{"formula": "pyrite-type PdAs₂", "xc": "r2SCAN meta-GGA", "interband contribution to ε2 at 3 eV": 26, "interband contribution to ε2 at 5 eV": 8.7}
{"formula": "orthorhombic AlPtY", "sg": "Pnma, No. 62", "xc": "r2SCAN meta-GGA", "interband contribution to ε2 at 3 eV": 10, "interband contribution to ε2 at 5 eV": 7.2}
{"formula": "orthorhombic InIrSr", "sg": "Pnma, No. 62", "xc": "r2SCAN meta-GGA", "interband contribution to ε2 at 3 eV": 9.0, "interband contribution to ε2 at 5 eV": 4.8}
{"formula": "monoclinic AuCuCa₃", "sg": "C2/m, No. 12", "xc": "r2SCAN meta-GGA", "interband contribution to ε2 at 0.5 eV": 82, "interband contribution to ε2 at 0.75 eV": 49, "interband contribution to ε2 at 1 eV": 29, "interband contribution to ε2 at 1.25 eV": 22, "interband contribution to ε2 at 1.5 eV": 15, "interband contribution to ε2 at 2 eV": 6.8}
{"formula": "monoclinic Ru₂MgLa₆", "sg": "C2/m, No. 12", "xc": "r2SCAN meta-GGA", "interband contribution to ε2 at 0.5 eV": 81, "interband contribution to ε2 at 0.75 eV": 66, "interband contribution to ε2 at 1 eV": 40, "interband contribution to ε2 at 1.25 eV": 33, "interband contribution to ε2 at 1.5 eV": 26, "interband contribution to ε2 at 2 eV": 23}
{"formula": "Sc2MnCo3", "sg": "P63/mmc", "xc": "r2SCAN meta-GGA", "interband contribution to ε2 at 0.5 eV": 54, "interband contribution to ε2 at 0.75 eV": 66, "interband contribution to ε2 at 1 eV": 51, "interband contribution to ε2 at 1.25 eV": 36, "interband contribution to ε2 at 1.5 eV": 31, "interband contribution to ε2 at 2 eV": 22}
{"formula": "rhombohedral Bi₂AuBa₄", "sg": "R3̄m, No. 166", "xc": "r²SCAN+rVV10", "interband contribution to ε2 at 3 eV": 12, "interband contribution to ε2 at 5 eV": 8.0}
{"formula": "orthorhombic AgLaBaSi₃", "sg": "Fmmm, No. 69", "xc": "r2SCAN meta-GGA", "interband contribution to ε2 at 0.5 eV": 26, "interband contribution to ε2 at 0.75 eV": 19, "interband contribution to ε2 at 1 eV": 13, "interband contribution to ε2 at 1.25 eV": 17, "interband contribution to ε2 at 1.5 eV": 12, "interband contribution to ε2 at 2 eV": 15}
{"formula": "monoclinic Al₂Ga₄Zn", "sg": "P2₁/m, No. 11", "xc": "r2SCAN meta-GGA", "interband contribution to ε2 at 0.5 eV": 248, "interband contribution to ε2 at 0.75 eV": 165, "interband contribution to ε2 at 1 eV": 109, "interband contribution to ε2 at 1.25 eV": 77, "interband contribution to ε2 at 1.5 eV": 59, "interband contribution to ε2 at 2 eV": 29}
{"formula": "orthorhombic Zn₇Ag₅Y", "sg": "Imm2, No. 44", "xc": "r2SCAN meta-GGA", "interband contribution to ε2 at 0.5 eV": 194, "interband contribution to ε2 at 0.75 eV": 92, "interband contribution to ε2 at 1 eV": 43, "interband contribution to ε2 at 1.25 eV": 25, "interband contribution to ε2 at 1.5 eV": 15, "interband contribution to ε2 at 2 eV": 8.6}
{"formula": "monoclinic In₃Ag₂Ba₃", "sg": "C2/m, No. 12", "xc": "r2SCAN meta-GGA", "interband contribution to ε2 at 3 eV": 5.8, "interband contribution to ε2 at 5 eV": 3.7}
{"formula": "orthorhombic Bi₂RhCa", "sg": "Cmcm, No. 63", "xc": "r²SCAN+rVV10", "interband contribution to ε2 at 0.5 eV": 55, "interband contribution to ε2 at 0.75 eV": 45, "interband contribution to ε2 at 1 eV": 24, "interband contribution to ε2 at 1.25 eV": 20, "interband contribution to ε2 at 1.5 eV": 18, "interband contribution to ε2 at 2 eV": 16}